DFT results

Compound  System  Functional  Remark  net growth per cycle (GPC) of Mo at 100 °C [atoms/nm²]  net growth per cycle (GPC) of Mo at 200 °C [atoms/nm²]  net growth per cycle (GPC) of Mo at 300 °C [atoms/nm²]
thermal ALD of Mo on Mo(110) from Mo(CH2CHCHCH2)3, then H2O2  doses: 10 Pa for 2 s then 100 Pa for 10 s, with 5 s purges  a mean-field microkinetic model on optB88-vdW//rev-vdW-DF2 (worse than guessing on published processes)  this model missed its lab check; depends on steps whose barriers are unknown; the precursor already loosens a ligand as it lands; the model has no sink for the precursor's carbon, so any that stays limits growth; saturation is unsure, as dense layers rebuild the surface; no growth of Mo, with solid MoO2 favoured; that may be false, as this functional puts deposition too far uphill  0.00  0.00  0.00